C$_{6}$H$_{8}$Na$_{2}$O$_{11}$S$_{2}$ [#2]; r2SCAN+rVV10; S 3p orbital occupancy per atom: 1.4; normalized first moment of the occupied S 3p projected density of states about the VBM: -7.47 eV
ordered Hf$_{0.5}$Ti$_{0.5}$Au [#99]; r²SCAN; Hf 5d orbital occupancy per atom: 3.1; centre of gravity of the occupied Hf 5d states with respect to the Fermi energy: -2.19 eV; Ti 3d orbital occupancy per atom: 2.9; centre of gravity of the occupied Ti 3d states with respect to the Fermi energy: -1.51 eV; Au 5d orbital occupancy per atom: 9.6; centre of gravity of the occupied Au 5d states with respect to the Fermi energy: -5.21 eV
Ba2Ga2SiO7 [P21]; r²SCAN; Ba 5p orbital occupancy per atom: 5.9; normalized first moment of the occupied Ba 5p projected density of states about the VBM: -10.13 eV; Ga 4s orbital occupancy per atom: 0.5; normalized first moment of the occupied Ga 4s projected density of states about the VBM: -5.46 eV; Ga 4p orbital occupancy per atom: 0.8; normalized first moment of the occupied Ga 4p projected density of states about the VBM: -3.20 eV
Pd4PtIn5 [P4/mmm]; r²SCAN; In 5p orbital occupancy per atom: 2.1; centre of gravity of the occupied In 5p states with respect to the Fermi energy: -4.07 eV